Simulation summary

At the TM level, Cs2CuMnI5Cl in Fmm2 (remark: doubtful: it includes the strain energy of another functional's geometry) shows a ΔHf of -1.1 eV/atom. According to PET-OMat-S (machine-learned potential), Sc2InGa2N5 in C2/m has a ΔHf of -0.7 eV/atom. According to PBEsol, Ti5Co3Al2 in P4/mmm (remark: doubtful: it relaxed to a cell whose proportions differ from the given one's by over 8%) has a ΔHf of -0.4 eV/atom. According to LDA, BaCaSb in P4/nmm has a ΔHf of -1.0 eV/atom. At the rVV10 level, a 2D form of Sn2ZnO3 in Pmmn (1L) shows a ΔHf of -1.2 eV/atom. At the PBEsol level, rock-salt SrS in Fm-3m shows a ΔHf of -2.2 eV/atom. Experimentally, SrS (Fm-3m) has a formation enthalpy of -472.4 kJ/mol (298 K). According to PET-OMat-S (machine-learned potential), RuPtNiAl3 in P4mm has a ΔHf of -0.8 eV/atom. At the BEEF-vdW level, Ti3Se3S2Te in Cm shows a ΔHf of -1.1 eV/atom. According to PET-OMat-S (machine-learned potential), GaAlB2P4 in Cm has a ΔHf of -0.3 eV/atom. At the r2SCAN+SOC level, Au5Ag6In3 in P3m1 (remark: doubtful: it includes the strain energy of another functional's geometry) shows a ΔHf of 0.0 eV/atom. According to HSE06, Y3TiO6 in R3 has a ΔHf of -3.5 eV/atom. According to TPSS, Ba2Bi2O2Te3 in C2/m (remark: doubtful: it includes the strain energy of another functional's geometry) has a ΔHf of -1.5 eV/atom. According to SevenNet-l3i5 (machine-learned potential), Ba4TiSn3S12 in I4mm has a ΔHf of -1.2 eV/atom. According to AM05, CaZnSn in Pnma (remark: doubtful: it includes the strain energy of another functional's geometry) has a ΔHf of -0.5 eV/atom. At the PET-MAD-S 1.6 (machine-learned potential) level, Mg6InAl in P4/mmm shows a ΔHf of -0.1 eV/atom. According to HSE06, LaYPt2 in Amm2 (remark: doubtful: it includes the strain energy of another functional's geometry) has a ΔHf of -1.3 eV/atom. At the r2SCAN+SOC level, LaPdGeN in P4/nmm shows a ΔHf of -1.0 eV/atom. At the LAK level, WMo2Ga in P42/mmc (remark: doubtful: it includes the strain energy of another functional's geometry) shows a ΔHf of -0.1 eV/atom. At the HSE06 level, MgTaRh2 in P4/mmm (remark: doubtful: it includes the strain energy of another functional's geometry) shows a ΔHf of -0.7 eV/atom. According to r2SCAN+rVV10, Ge3Si in P21/m (remark: doubtful: it includes the strain energy of another functional's geometry) has a ΔHf of 0.0 eV/atom. At the WC level, Ca2Cu3Zn in P63/mmc (remark: doubtful: it includes the strain energy of another functional's geometry) shows a ΔHf of -0.1 eV/atom. At the r2SCAN level, MgZrNi2 in Fm-3m shows a ΔHf of -0.3 eV/atom. According to LDA, Fe2CoNi3 in P-3m1 (remark: doubtful: it includes the strain energy of another functional's geometry) has a ΔHf of 0.0 eV/atom. At the SevenNet-0 (machine-learned potential) level, HfGe2BiO8 in I-4m2 shows a ΔHf of -1.9 eV/atom. At the r2SCAN+D3(BJ)-ATM level, Sn5S8Se2 in C2/m shows a ΔHf of -0.6 eV/atom. At the PBEsol level, IrAuSn4 in P4/mmm shows a ΔHf of -0.2 eV/atom. According to PET-OMat-S (machine-learned potential), V5Al2 in C2/m has a ΔHf of -0.2 eV/atom. At the PBEsol level, SrAg2Zn in R-3m shows a ΔHf of -0.2 eV/atom. At the optB88-vdW level, PdAg in P-6m2 (remark: doubtful: it includes the strain energy of another functional's geometry) shows a ΔHf of 0.0 eV/atom. At the rVV10 level, HfPt2S6 in R-3 shows a ΔHf of -0.8 eV/atom. At the PBEsol level, Cu2Fe2Co2Sn3Ge in Pmm2 shows a ΔHf of -0.1 eV/atom. According to SevenNet-0+D3(BJ) (machine-learned potential), KCdFBr2 in P21/m has a ΔHf of -1.8 eV/atom.